{"compound": "Ba3TiAl2O9", "space_group": "P-3m1, No. 164", "system": "on the lattice of Sr3TiAl2O9", "method": "r2SCAN", "average distance from each atom to its closest neighbor [Å]": 2.067, "average nearest-neighbor distance at the 12-coordinate Ba site [Å]": 2.713}
{"compound": "Cu3AsS3Se", "space_group": "Ama2, No. 40", "method": "r2SCAN", "ΔH_f [eV/atom]": -0.27}
{"compound": "Cr6AlSi", "space_group": "P4/mmm, No. 123", "method": "LAK", "remark": "doubtful", "net magnetization [μ_B/atom]": 0.62}
{"compound": "W2Pt4Ni3", "space_group": "C2/m, No. 12", "system": "+2.4% uniaxial strain along [100]", "method": "PET-OMat-S (machine-learned potential)", "total energy per atom referenced to zero strain [meV atom⁻¹]": 5.044, "uniaxial stress σ (positive in tension) [GPa]": 4.650}